DFT results

With r²SCAN+rVV10, we obtain for a surface Rh atom (bonded to H and 9 Rh, and to Si of the adsorbate; 0.1 Å above the adsorbate-free surface's top heavy atom; one of 2 alike) beside reacted SiH2Cl2 (split into Cl2Si (on Rh) and 2 × H (on Rh)) on adsorbate-free Rh (111) facet (surface coverage 1.01 nm⁻²) (remark: other products may be lower) a d_Rh-H of 1.78 Å, a min. Rh-Rh bond distance of 2.68 Å, a longest Rh-Rh bond distance of 2.75 Å and a Rh(surface)-Si(adsorbate) bond distance of 2.26 Å.